First-principles data

crystal & space group & system & method & remark & isotropic hyperfine coupling constant of ⁶⁷Zn [MHz] & ⁶⁷Zn anisotropic hyperfine constant b (A∥ = a + 2b) [MHz] \\
\hline
IGZO & P2/m & Li_Zn–F_O complex, Ga and Zn ordered in rows, charge +1, spin 1/2, on the O site with 3 In and 1 Zn at a mean 2.12 Å, about Cs symmetry, nucleus: Zn with 4 O at 1.93 to 1.98 Å, 2.53 Å from the atom with the most spin & PBEsol on HSE06 geometries & the isotropic part lacks core polarization & -11.7 & 4.16 \\
zinc(II) oxide & - & v_Zn–In_Zn complex, charge 0, spin 1/2, about C1 symmetry, nucleus: Zn with 4 O at 1.96 to 1.98 Å, 4.8 Å from the atom with the most spin & PBEsol on HSE06 geometries & the isotropic part lacks core polarization & -2.88 & 0.44 \\